Computed values

r2SCAN+rVV10 predicts that the band of the O-H stretch of hydrogen-bonded OH bonded to Hf and Si (one mode per cell) at the reacting site before the step O-HfCl3* + HCOOH → O-HfCl2(O2CH)* + HCl (earlier: HfCl4 binds at O-H and loses Cl as HCl) on α-cristobalite SiO2(101) with 4.9 single silanols per nm² (1.6 nm² cell) (remark: such values missed their lab check in r2SCAN+rVV10) has a harmonic vibrational wavenumber ν̃ of 3537 cm^-1 and a harmonic vibrational frequency upon H-to-D isotopic substitution of 2576 cm^-1.

rev-vdW-DF2 predicts that the band of the symmetric C-H stretch of CH3 bonded to Si (one mode per cell) at the reacting site after the step SiH3CH3(g) → SiH3* + CH3* (at the two atoms of one dimer (bare Si and bare Si)) on Si(001)-2×1 with all other surface sites capped by H (A_cell = 2.4 nm²) (remark: the product may have lower forms) has a harmonic vibrational wavenumber ν̃ of 2935 cm^-1.

r2SCAN+rVV10 predicts that the band of the skeletal bend at CH bonded to two C and two Mo (mixed with the skeletal bend at CH bonded to two C and Mo; the lower in wavenumber of 2 such; one mode per cell) at the reacting site after the step C5H5* → C5H4* + H* (earlier: Cp is adsorbed alone) on bare Mo(110) (1.1 nm² cell) (remark: such values missed their lab check in r2SCAN+rVV10; the product may have lower forms) has a harmonic vibrational wavenumber ν̃ of 583 cm^-1 and a harmonic vibrational frequency upon H-to-D isotopic substitution of 526 cm^-1.

DFT (PBEsol) predicts that the band of the skeletal bend at N bonded to two C and two Cu (mixed with the rock of CH3 bonded to N; the higher in wavenumber of 2 such; one mode per cell) at the reacting site after the step SiMe3(NMe2) → SiMe3* + NMe2* on Cu(111) (clean) (A_cell = 0.9 nm²) (remark: such values missed their lab check in r2SCAN+rVV10; the product may have lower forms) has a harmonic vibrational wavenumber ν̃ of 476 cm^-1.

PBEsol at r2SCAN's lattice predicts that Y on La's site next to interstitial O in hexagonal La2O3 (P-3m1) (charge 0, at a 6-fold site of O, C1 symmetry, local vibrational mode: the only one, mainly a stretch of O-O) (remark: its lab check passed, but had no case like this) has an ω_harm of 898 cm^-1.

r2SCAN+rVV10 gives the band of the Si-O stretch of OH bonded to Si (the higher in wavenumber of 2 such; one mode per cell) on β-Si3N4(0001) covered with OH (6.0 nm⁻²) and NH (6.0 nm⁻²) (A_cell = 1.5 nm²) (remark: such values missed their lab check in r2SCAN+rVV10) a harmonic vibrational wavenumber ν̃ of 948 cm^-1 and a harmonic vibrational frequency upon H-to-D isotopic substitution of 934 cm^-1.

r2SCAN meta-GGA predicts that the indium–silicon complex (InGa–SiGa) in wurtzite GaN (charge +1, C1 symmetry, local vibrational mode: the 3rd highest of 7, mainly a stretch of N-Si) (remark: may lie within the host's longitudinal optical band) has an ω_harm of 774 cm^-1, an ω_harm (defect ²⁸Si → ³⁰Si) of 770 cm^-1 and a harmonic wavenumber after ¹⁴N → ¹⁵N isotope substitution at an N site 1.78 Å from the defect Si atom of 759 cm^-1.

rev-vdW-DF2 gives the band of the antisymmetric C-H stretch of CH3 bonded to Si (6 modes per cell) at the reacting site after the step O-H* + SiMe3(NMe2) → O-SiMe3* + HNMe2 on a-HfO2 (6.7 OH/nm²) (A_cell = 1.2 nm²) (remark: such values missed their lab check in r2SCAN+rVV10; one small patch, and a learned potential made the glass; the product may have lower forms) an intensity-weighted average harmonic wavenumber of 2997 cm^-1.

rev-vdW-DF2 predicts that the band of the antisymmetric deformation of CH3 bonded to Si (the lower in wavenumber of 2 such; 5 modes per cell) at the reacting site after the step SiMe3Cl → SiMe3* + Cl* on clean α-Al2O3(0001) surface (A_cell = 1.4 nm²) (remark: such values missed their lab check in r2SCAN+rVV10; other bonds also changed, which the equation doesn't show; the product may have lower forms) has an intensity-weighted average harmonic wavenumber of 1395 cm^-1.

DFT (PBEsol) predicts that the band of the antisymmetric C-H stretch of CH3 bonded to Al (2 modes per cell) at the reacting site before the step Cl* + AlMe2* → AlMe2Cl (earlier: AlMe2Cl monomer dissociates at its bond to Cl) on bare Ir(111) (1.0 nm² cell) (remark: such values missed their lab check in r2SCAN+rVV10) has an intensity-weighted average harmonic wavenumber of 3045 cm^-1.

rev-vdW-DF2 gives the band of the bend of CH bonded to two C and Ru (mixed with the C-C stretch of CH bonded to two C and Ru; the 3rd highest in wavenumber of 6 such; 2 modes per cell) at the reacting site after the step RuCp2 → Ru(C5H5)* + C5H5* on Rh(111) (clean) (A_cell = 1.0 nm²) (remark: such values missed their lab check in r2SCAN+rVV10; the product may have lower forms) an intensity-weighted average harmonic wavenumber of 1039 cm^-1.

DFT (PBEsol) predicts that the band of the rock of CH3 bonded to Si (the highest in wavenumber of 3 such; 3 modes per cell) at the reacting site after the step SiMe3(NMe2) → SiMe3* + NMe2* on Ru(0001) surface with a (2×2) overlayer of O in hcp hollows at 0.25 ML coverage (A_cell = 1.0 nm²) (remark: such values missed their lab check in r2SCAN+rVV10; the product may have lower forms) has an intensity-weighted average harmonic wavenumber of 822 cm^-1.

RPBE at r2SCAN's lattice predicts that the vacancy–hydrogen complex (V_{Sn}–H_{i}) in romarchite (SnO) (charge -1, C1 but nearly Cs symmetry, local vibrational mode: the 2nd highest of 3, a bend or wag of H across its bond to O) has an ω_harm of 792 cm^-1.

DFT (PBEsol) predicts that the band of the Ge-H stretch of GeH bonded to three Ge (4 modes per cell) at the reacting site before the step S-H* + HfCl4 → S-HfCl3* + HCl on Ge(100)-(2×1), with one SH and one H on each dimer, and every SH on the same side of the row (1.3 nm² cell) has an intensity-weighted average harmonic wavenumber of 2011 cm^-1.

r2SCAN+rVV10 gives the band of the Ga-N stretch of N bonded to two C and Ga (mixed with the motion of the slab's own bonds; skeletal bend at N bonded to two C and Ga; the lower in wavenumber of 2 such; one mode per cell) at the reacting site after the step SiMe3(NMe2) → SiMe3* + NMe2* on bare GaAs(110) surface with no adsorbates (A_cell = 1.4 nm²) (remark: the product may have lower forms) a harmonic vibrational wavenumber ν̃ of 329 cm^-1 and a harmonic vibrational frequency upon H-to-D isotopic substitution of 291 cm^-1.

PBEsol at r2SCAN's lattice gives the vacancy–hydrogen complex (V_{Te}–H_{i}) in zinc blende CdTe (charge -1, C2v symmetry, local vibrational mode: the 3rd highest of 3, a bend or wag of H across its bonds to Cd and Cd) (remark: the cell may be too small) a harmonic mode frequency ω (64-site supercell, Brillouin zone sampled at one point) of 476 cm^-1.

r2SCAN+rVV10 gives the band of the antisymmetric W-O stretch of O bonded to Mo and two W (one mode per cell) at the reacting site before the step MoO2Cl* → MoO2* + Cl* (earlier: MoO2Cl2 dissociates at its bond to Cl) on W(110) (clean) (A_cell = 1.1 nm²) (remark: such values missed their lab check in r2SCAN+rVV10; other bonds also changed, which the equation doesn't show) a harmonic vibrational wavenumber ν̃ of 320 cm^-1.

r2SCAN+rVV10 gives the band of the bend of OH bonded to Ga and Ti (the lower in wavenumber of 2 such; one mode per cell) at the reacting site after the step O-H* + TiCl4 → O-TiCl3* + HCl on a-InGaZnO4 (6.9 OH/nm²) (A_cell = 1.2 nm²) (remark: such values missed their lab check in r2SCAN+rVV10; one small patch, and a learned potential made the glass; the product may have lower forms) a harmonic vibrational wavenumber ν̃ of 604 cm^-1.

PBEsol at r2SCAN's lattice predicts that the carbon–gallium complex (CSi–GaSi) in 4H-SiC (4H polytype, charge -1, Cs symmetry, local vibrational mode: the 3rd highest of 4, in a phonon gap) (remark: its lab check passed, but had no case like this) has an ω_harm of 697 cm^-1.

r2SCAN+rVV10 gives a gain peak (mostly the C-C stretch of CH bonded to two C and Ru) in the infrared difference spectrum (after less before, reacting groups only, field normal to the surface, 20 cm-1 line width) of the step RuCp2 → Ru(C5H5)* + C5H5* on bare Al(111) (1.1 nm² cell) (remark: such values missed their lab check in r2SCAN+rVV10; the product may have lower forms) a harmonic vibrational wavenumber ν̃ of 1122 cm^-1.

r2SCAN meta-GGA predicts that the silicon–vacancy complex (SiAl–VN) in wurtzite AlN (P63mc) (charge -1, Cs symmetry, local vibrational mode: the 2nd highest of 2, in a phonon gap) (remark: its lab check passed, but had no case like this) has an ω_harm of 593 cm^-1.

RPBE at r2SCAN's lattice gives the phosphorus–vacancy complex (PSi–VHf) in tetragonal HfSiO4 (I41/amd) (charge -3, C2v symmetry, local vibrational mode: the highest of 2) (remark: its lab check passed, but had no case like this) an ω_harm of 1196 cm^-1.

r2SCAN meta-GGA gives the silicon–zinc complex (SiGa–ZnGa) in cubic GaP (charge 0, Cs symmetry, local vibrational mode: the 3rd highest of 3) an ω_harm of 448 cm^-1, a harmonic mode frequency ω (64-site supercell, Brillouin zone sampled at one point) of 450 cm^-1 and an ω_harm (defect ²⁸Si → ³⁰Si) of 440 cm^-1.

HSE06 hybrid DFT gives the nitrogen–niobium complex (NS–NbMo) in 2H-MoS2 (2H polytype, at the measured lattice, charge -1, Cs symmetry, local vibrational mode: the 2nd highest of 4) an ω_harm of 580 cm^-1.

r2SCAN meta-GGA predicts that silicon on the tin site (SiSn) in rutile SnO2 (charge 0, D2h symmetry, local vibrational mode: the 2nd highest of 3, mostly of atoms other than the defect's Si, in a phonon gap) (remark: its lab check passed, but had no case like this; may lie within the host's longitudinal optical band) has an ω_harm of 402 cm^-1.

RPBE at r2SCAN's lattice predicts that Hf on Y's site next to interstitial H in cubic Y2O3 (Ia-3) (charge -1, C1 symmetry, local vibrational mode: the 2nd highest of 3) has an ω_harm of 1090 cm^-1.

DFT (PBEsol) predicts that N on Se's site in 2H-WSe2 (P63/mmc) (2H polytype, at the measured lattice, charge 0, C3v symmetry, local vibrational mode: the 3rd highest of 3, mostly of atoms other than the defect's N, in a phonon gap) (remark: its lab check passed, but had no case like this) has an ω_harm of 158 cm^-1.